DFT results

According to r2SCAN + harmonic transition-state theory, an O vacancy near the interface of amorphous Al2O3 on bixbyite In2O3(001) (1.9 Å into the amorphous Al2O3 from interface 1, total charge +1, reaction: H in the O vacancy → the vacancy + H on a nearby anion) (remark: one path at one site in one model; only H's modes are counted; no tunnelling; not checked against measurements) has a kH/kD for the forward reaction at 125 °C of 1.7, a kH/kD for the forward reaction at 400 °C of 1.5, a deuterium kinetic isotope effect (kH/kD) for the backward reaction at 125 °C of 3.4 and a deuterium kinetic isotope effect (kH/kD) for the backward reaction at 400 °C of 2.2.
At the r2SCAN + harmonic transition-state theory level, a Si dangling bond backed by two Si and one Ge near the interface of the HfO2/SiO2 stack on Si0.75Ge0.25(001) strained to Si (0.4 Å into the Si0.75Ge0.25 from interface 1, the upper (001) face of Si0.75Ge0.25 against SiO2, total charge 0, reaction: Si-H → bare Si + H on a nearby anion) (remark: one path at one site in one model; only H's modes are counted; no tunnelling; the same calculation in HSE06 missed its lab check) shows a kH/kD for the forward reaction at 125 °C of 2.2, a kH/kD for the forward reaction at 400 °C of 1.7, a deuterium kinetic isotope effect (kH/kD) for the backward reaction at 125 °C of 5.1 and a deuterium kinetic isotope effect (kH/kD) for the backward reaction at 400 °C of 2.8.
At the r2SCAN + harmonic transition-state theory level, regular Hf-O bonding site near the all-amorphous interface of HfO2 on In2O3 (2.0 Å into the amorphous HfO2 from interface 1, total charge 0, reaction: Hf-O + H2 → Hf-H + H-O) (remark: one path at one site in one model; an end point may not be fully relaxed; only H's modes are counted, with one too many at the saddle; no tunnelling; not checked against measurements) shows a kH/kD for the forward reaction at 125 °C of 0.9 and a kH/kD for the forward reaction at 400 °C of 1.1.
At the r2SCAN + harmonic transition-state theory level, host O atom near the interface of a-Al2O3 on a-InGa3Zn2O8 (1.9 Å into the amorphous Al2O3 from interface 2, total charge +1, reaction: O-H → H on another O, sought towards the channel's middle) (remark: one path at one site in one model; only H's modes are counted; no tunnelling; not checked against measurements) shows a kH/kD for the forward reaction at 125 °C of 3.7 and a kH/kD for the forward reaction at 400 °C of 2.4.
According to r2SCAN + harmonic transition-state theory, an Al dangling bond (backed by three N) near the interface of Si3N4 on the polar faces of Al0.25Ga0.75N (0.7 Å into the Al0.25Ga0.75N from interface 1, the metal face, (0001), of Al0.25Ga0.75N against Si3N4, total charge 0, reaction: Al-H + H′2 → Al-H′ + HH′) (remark: one path at one site in one model; more than one step, with one saddle converged; only H's modes are counted; no tunnelling; not checked against measurements) has a kH/kD for the forward reaction at 125 °C of 1.7, a kH/kD for the forward reaction at 400 °C of 1.5, a deuterium kinetic isotope effect (kH/kD) for the backward reaction at 125 °C of 1.7 and a deuterium kinetic isotope effect (kH/kD) for the backward reaction at 400 °C of 1.5.
According to r2SCAN + harmonic transition-state theory, an O vacancy near the interface of amorphous HfO2 on amorphous In3GaZn2O8 (0.5 Å into the amorphous In3GaZn2O8 from interface 1, total charge +2, reaction: H in the O vacancy + H on a nearby anion → the vacancy + H2) (remark: one path at one site in one model; the reactants have a lower arrangement; only H's modes are counted, with one too many at the saddle; no tunnelling; not checked against measurements) has a kH/kD for the forward reaction at 125 °C of 2.3 and a kH/kD for the forward reaction at 400 °C of 1.6.
At the r2SCAN + harmonic transition-state theory level, an O vacancy near the SiO2/Si0.75Ge0.25(001) interface, with Si0.75Ge0.25 strained to Si (2.0 Å into the amorphous SiO2 from interface 1, total charge 0, reaction: Si-Si + H2 → Si-H + H-Si) (remark: one path at one site in one model; may include a change elsewhere in the stack; the reactants have a lower arrangement; only H's modes are counted; no tunnelling; not checked against measurements) shows a kH/kD for the forward reaction at 125 °C of 2.3 and a kH/kD for the forward reaction at 400 °C of 2.2.
According to r2SCAN + harmonic transition-state theory, an O vacancy near the interface of amorphous SiO2 on amorphous InGaZnO4 (model 2) (1.3 Å into the amorphous InGaZnO4 from interface 2, total charge +1, reaction: H in the O vacancy → the vacancy + H on a nearby anion) (remark: one path at one site in one model; only H's modes are counted, with one too many at the saddle; no tunnelling; not checked against measurements) has a kH/kD for the forward reaction at 125 °C of 0.4 and a kH/kD for the forward reaction at 400 °C of 0.6.